Calculated properties

We ran r2SCAN on Ba on Hf's site next to interstitial Li in monoclinic HfO2 (P21/c) (remark: the host may rearrange around Ba_Hf–Li_i(+1); the host may rearrange around Ba_Hf(0)) and found that its binding energy (positive if they attract) (Ba_Hf(0) + Li_i(+1) → Ba_Hf–Li_i(+1)) is 0.34 eV.